Calculated properties

According to BEEF-vdW, Ni8BC3 (P422) (remark: doubtful: the cell and its end members may not have kept one structure) has an excess enthalpy over a mechanical mixture of I4/mcm Ni2B and I4/mcm Ni2C of 4.013 meV atom⁻¹.